We ran harmonic transition-state theory on r2SCAN+rVV10//rev-vdW-DF2 on the reaction N2* → 2 N* on Al/Cu-terminated θ-CuAl2(101) (remark: the same calculation in rev-vdW-DF2 missed its lab check on barriers) and found that its log10 of the forward rate constant in s⁻¹ at 200 °C is 3.9, its log10 of the forward rate constant in s⁻¹ at 300 °C is 4.8, its log10 of the forward rate constant in s⁻¹ at 400 °C is 5.4 and its reactive sticking coefficient at 300 °C (log10) is -7.6.
When the metathesis reaction Pt(CH3)2(CO)2(g) + SiH3N(CH3)2(g) → Pt(N(CH3)2)(CH3)(CO)2(g) + SiH3CH3(g) is calculated with ωB97M-V//ωB97X-D3(BJ) (remark: not checked against measurements), the ΔH‡(298 K) relative to separated reactants on the singlet surface is 180.8 kJ/mol.
We ran CCSD(T)//ωB97X-D3(BJ) on the gas-phase dissociation AsMe2(NEtMe) → AsMe(NEtMe) + CH3 (remark: not checked against measurements) and found that its BDE(0 K) is 2.61 eV.
When Ta at the Σ17 (410)[001] symmetric tilt CSL boundary in fcc Cu (solute concentration per unit boundary area: 1.26 nm⁻²) is calculated with RPBE (remark: the same calculation in r2SCAN missed its lab check), the strongest-binding-site segregation energy, relative to the most stable site in bulk Cu (negative if bound) is -0.79 eV.
We ran r2SCAN+rVV10 on an isolated TiO2(101) slab of 6 cation layers cleaved from bulk anatase (I41/amd) (dopants in the surface cation layer: 1 Y for Ti and 1 interstitial H in a bare 2×1 cell of 39 Å²) (remark: not checked against measurements) and found that its layer-resolved mean bond-vector change on doping, cation layer 1 from the dopant side is 0.26 angstrom, its layer-resolved mean bond-vector change on doping, cation layer 2 from the dopant side is 0.07 angstrom, its layer-resolved mean bond-vector change on doping, cation layer 3 from the dopant side is 0.03 angstrom, its layer-resolved mean bond-vector change on doping, cation layer 4 from the dopant side is 0.01 angstrom, its layer-resolved mean bond-vector change on doping, cation layer 5 from the dopant side is 0.01 angstrom and its layer-resolved mean bond-vector change on doping, cation layer 6 from the dopant side is 0.01 angstrom.
When gaseous GaMe3(SMe2) (name: (dimethyl sulfide)trimethylgallium) is calculated with G0W0@ωB97X-D3(BJ)//ωB97X-D3(BJ) (remark: not checked against measurements), the EB of occupied level 2 (numbered from the HOMO, degenerate levels grouped) is 9.7 eV, the EB of occupied level 3 (numbered from the HOMO, degenerate levels grouped) is 11.9 eV, the EB of occupied level 4 (numbered from the HOMO, degenerate levels grouped) is 13.0 eV, the EB of occupied level 5 (numbered from the HOMO, degenerate levels grouped) is 13.4 eV, the EB of occupied level 6 (numbered from the HOMO, degenerate levels grouped) is 13.6 eV and the EB of occupied level 7 (numbered from the HOMO, degenerate levels grouped) is 15.1 eV.
We ran ωB97X-D3(BJ) on the gas-phase reaction Hf(CH3O)(MeCp)2(CH3) + cyclo[NHSiH2NHSiH2] → Hf(NHSiH2NHSiH2(cyclo[C(CH3)CHCHCHCH]))(CH3O)(MeCp)(CH3) (second reactant: a molecular model of a silazane ring of two Si; surface modeled: silicon nitride) (remark: the new group bends back onto the metal, which a surface may not allow) and found that its Hf Hirshfeld charge (product) is 0.64 e and its Hirshfeld (stockholder) charge on the silicon atom at the site of reaction in the product is 0.36 e.
We ran HSE06 ΔSCF on r2SCAN+rVV10 geometries on a surface O atom (bonded to H and 2 Hf; donating an H bond to O; 0.4 Å below the adsorbate-free surface's top heavy atom) beside reacted ClF3 (split into ClF (with no bond to the surface) and 2 × F (on Hf)) on aminated monoclinic HfO2(001), with 3.8 bridging NH2 and 3.8 bridging OH per nm² (coverage 0.95 per nm²) (remark: its lab check passed, but had no case like this; the surface is metastable, as it has a lower form; other products may be lower) and found that its EB(O 1s) (adsorbate-free surface E_vac = 0, calibrated to one experimental line) is 535.92 eV and its O 1s chemical shift referenced to the substrate's own O 1s line is 1.22 eV.
We ran rev-vdW-DF2//r2SCAN+rVV10 on the etch step (*Ge)SiI3 + HF(g) → *GeH + SiI3F(g) (HF breaking the last Si-Ge back bond) on Ge(111), with one H on each top Ge atom (1.25 nm² cell) (remark: r2SCAN+rVV10 missed its lab check on barriers; a lower path may exist) and found that its energy barrier from the adsorbed reactants to the transition state is 1.80 eV, its transition-state energy relative to the separated reactants is 1.59 eV and its ΔE‡_rev (adsorbed products → TS) is 2.36 eV.
We ran r2SCAN on interstitial helium (He(i)) diffusion in zinc blende InP (F-43m, no. 216) (path: the lowest for long-range travel, charge 0) (remark: a rival form or path lies close; this method missed its lab check) and found that its energy barrier to migration with the cell volume changed hydrostatically by -1.5% is 0.563 eV, its energy barrier to migration with the cell volume changed hydrostatically by +1.5% is 0.531 eV, its activation energy for migration in the most favorable orientation, (001) biaxial strain of -2% is 0.561 eV, its activation energy for migration in the most favorable orientation, (001) biaxial strain of +2% is 0.523 eV, its Em under [110] uniaxial stress at -1% strain (most favourable orientation) is 0.537 eV and its Em under [110] uniaxial stress at +1% strain (most favourable orientation) is 0.528 eV.
We ran r2SCAN+rVV10 on the reaction LaBr2* + Cl* → La vacancy + LaClBr2(g) at a top La atom (originally bonded to 8 Cl) on LaCl3(10-10) (1.96 nm² cell) (remark: not checked against measurements) and found that its energy cost of releasing the etch product from the surface into the gas phase is 4.99 eV.
We ran rev-vdW-DF2//r2SCAN+rVV10 on initially bare Nb(110), after adsorbing 6.5 I per nm² (0.92 nm² cell) (remark: r2SCAN+rVV10 missed its lab check on level shifts) and found that its electron work function is 3.96 eV and its Δφ vs. the unmodified surface is -0.75 eV.